DFT results

crystal & system & functional & remark & Si–H distance (attacked atom to the molecule's attacking atom) [Å] \\
\hline
hydrogenated amorphous silicon, with 10% H (modelled as H12Si108) & reaction Si-H + H2 → Si-H + H2 of one molecule with one Si-H bond, at one 1.5 Å bond picked for a low product, with the attacked Si bonded to 1 H and 3 Si, and the leaving H to 1 Si, in the product & r2SCAN+rVV10 & a learned potential made the glass & 1.50 \\